Simulation summary

DFT (PBEsol) gives an In₄GaAs₅(100) slab [I4̄] (slab thickness = 9.5 Å) a conduction band minimum below the vacuum level of 3.99 eV.
TPSSh gives LiBaSb [P4/nmm] a calculated electronic band gap of 0.73 eV.
rVV10 gives Ru-site Fe (site 4 of 4) in Ru₇Ir₃ [P6̄m2] (4.76% Fe substitution) (remark: doubtful) a net spin magnetic moment per cell of 1.22 μB.
HISS predicts that a MgLaCuZn(110) slab [F4̄3m] (slab thickness = 9.7 Å) has a density of states within about 0.2 eV of the Fermi energy of 0.436 states/eV per atom.
vdW-DF-cx gives vanadium-site Cr in tetragonal scheelite BiVO₄ (substitution level 1/4) (remark: doubtful: it includes the strain energy of another functional's geometry) a substitution energy E_sub of 2.44 eV.
HSE06 hybrid DFT predicts that a thin (100)-oriented layer of TaCoNi₂ (~7 Å thick, outermost Co replaced by Ru) has a calculated electronic band gap of 0.00 eV.
DFT (PBEsol) gives Mg2Co2Ge [P4/mbm] a density of states within about 0.4 eV of the Fermi energy of 0.643 states/eV per atom, a degree of spin polarisation around E_F of 1.07 %, an isotropic shear modulus μ (Hill approximation) of 54.55 GPa, a Young's modulus (Voigt–Reuss–Hill average) of 140.9 GPa, a C11 of 201.0 GPa and a C12 of 131.3 GPa.
DFT (PBEsol) predicts that a neutral vanadium antisite on the Br site (next to 3 V) in a sheet of V₂CdBr₆ (27 atoms per supercell) (remark: not the ground state; doubtful) has a net spin magnetic moment per cell of 12 μB and a maximum atom-resolved spin moment of 2.599 μB.
Stillinger-Weber (force field) gives a CdZn₂Se₃(101̄0) slab [P31m] (slab thickness = 12.2 Å) a γ_surf of 0.86 J m⁻².
r²SCAN+rVV10 gives K-site Cd in KNbO₃ [Amm2] (substitution level 1/6) a substitution energy E_sub of 3.34 eV.
r2SCAN meta-GGA predicts that a neutral B monovacancy (site 4 of 8) in B₈PAs₆Sb [Cm] (vs. pure elements, 32 atoms/cell) has a formation enthalpy of 1.56 eV.
PET-MAD-S 1.6 (machine-learned potential) gives Se-site Cl (site 2 of 2) in Y₈GaP₃Se₄ [R3̄m] (substitution level 1/8) a substitution energy E_sub of 0.50 eV.
rev-vdW-DF2 gives Nb-site Mo (next to 2 Au and 12 Nb) in Nb₃Au₂ [I4/mmm] (substitution level 1/15) (remark: doubtful: it includes the strain energy of another functional's geometry) a substitution energy E_sub of 0.05 eV.
r²SCAN+rVV10 predicts that Co3NiSe2S6 [C2/m] has a mean Se–neighbor distance (3 nearest neighbors) of 2.346 Å and a mean S–neighbor distance (3 nearest neighbors) of 2.239 Å.
r²SCAN+D4 gives a neutral F monovacancy (site 1 of 3) in CuSiF₆ [P1̄] (vs. pure elements, 32 atoms/cell) (remark: doubtful) a formation enthalpy of 3.63 eV.
DFT (PBEsol) gives the (110) surface of VCr2Mn [F-43m] (8.0 Å film) (remark: doubtful) a magnetization M of 0.12 μB/atom.
r2SCAN meta-GGA predicts that Na2Cd2PSb [Cm] has a calculated electronic band gap of 0.00 eV.
HSE06 hybrid DFT predicts that a CaMgSc₂Zn₄(101̄0) slab [R3̄m] (slab thickness = 4.1 Å) has a work function of 3.20 eV.
r²SCAN+rVV10 gives a neutral N monovacancy (next to 1 B) in Al₃BN₂P₂ [P3m1] (vs. pure elements, 32 atoms/cell) a formation enthalpy of 5.13 eV.
HSE06 hybrid DFT predicts that a neutral Ga antisite on the Al site (site 5 of 6) in GaAl₆N₃P₄ [R3m] (vs. pure elements, 42 atoms/cell) (remark: doubtful: it includes the strain energy of another functional's geometry) has a formation enthalpy of 0.46 eV.
r2SCAN meta-GGA gives TaNi₅PdAl [P4/mmm] a unit cell dimension a of 3.722 Å, a lattice constant c of 6.982 Å, a ρ of 10.43 g/cm3, a ⟨d_NN⟩ of 2.522 Å, a mean Pd–neighbor distance (12 nearest neighbors) of 2.619 Å and a mean Ni–neighbor distance (12 nearest neighbors) of 2.571 Å.
HSE06 hybrid DFT predicts that CrNi₅ [P6̄2m] has a magnetization M of 1.11 μB/atom.
r²SCAN+SOC predicts that the (100) surface of AgCuZn2 [I-4m2] (7.4 Å film) has a density of states within about 0.2 eV of the Fermi energy of 0.300 states/eV per atom.
MS0 gives Cu₂Al₂Se₂TeS [P1] an atomic volume of 22.0 A^3/atom.